Q: What does DFT (PBEsol) give for Ni$_{6}$CrSi [#123]?
A: The ρ is 8.540 g/cm³, the mean nearest-neighbor separation is 2.454 Å, the cell parameter a is 3.478 Å, the unit-cell parameter c is 6.947 Å and the mean bond length between the Si site and its 12 nearest neighbours is 2.454 Å.